{"compound": "Mg6InAl", "space_group": "Amm2", "method": "PET-OMAD-S (machine-learned potential)", "bulk elastic modulus [GPa]": 41}
{"compound": "trigonal Ga2Pd2ScLa", "space_group": "P-3m1, no. 164", "method": "PBEsol", "bulk elastic modulus [GPa]": 95}
{"compound": "monoclinic NbTaBi2O8", "space_group": "P2, no. 3", "method": "optPBE-vdW", "bulk elastic modulus [GPa]": 111}
{"compound": "tetragonal V3Ti", "space_group": "P4/mmm, no. 123", "method": "vdW-DF3-opt1", "bulk elastic modulus [GPa]": 170}
{"compound": "monoclinic CdCa2I6", "space_group": "C2/m, no. 12", "method": "rVV10", "bulk elastic modulus [GPa]": 17}
{"compound": "tetragonal ZrZnAg2Te4", "space_group": "I-4, no. 82", "method": "PBEsol", "bulk elastic modulus [GPa]": 48}
{"compound": "Cd2Al2S2Se3", "space_group": "P-3m1", "method": "PBEsol+D3(BJ)", "bulk elastic modulus [GPa]": 51}
{"compound": "hexagonal V3Ta2C2N3", "space_group": "P-6m2, no. 187", "method": "MACE-MPA-0 (machine-learned potential)", "bulk elastic modulus [GPa]": 269}
{"compound": "tetragonal Ga3PdIr2", "space_group": "P4/mmm, no. 123", "method": "PBEsol", "bulk elastic modulus [GPa]": 208}
{"compound": "Hg3S2Se", "space_group": "P31m", "method": "PBEsol", "bulk elastic modulus [GPa]": 57}
{"compound": "orthorhombic In2Cu2NiCo3", "space_group": "Fmmm, no. 69", "method": "PBEsol", "bulk elastic modulus [GPa]": 163}
{"compound": "VTaNbC3", "space_group": "P-3m1", "method": "PET-OMat-S (machine-learned potential)", "bulk elastic modulus [GPa]": 290}
{"compound": "LiAg3ZrSe4", "space_group": "P-43m", "method": "LDA+U", "bulk elastic modulus [GPa]": 41}
{"compound": "trigonal Hg4Zn2STe5", "space_group": "P3m1, no. 156", "method": "PET-OMAD-S (machine-learned potential)", "bulk elastic modulus [GPa]": 45}
{"compound": "orthorhombic Sn2TlMn3Ti6", "space_group": "Cmmm, no. 65", "method": "PET-OMat-S (machine-learned potential)", "bulk elastic modulus [GPa]": 100}
{"compound": "tetragonal Bi2Cu2O2SSe", "space_group": "P4mm, no. 99", "method": "MACE-MPA-0+D3(BJ) (machine-learned potential)", "bulk elastic modulus [GPa]": 92}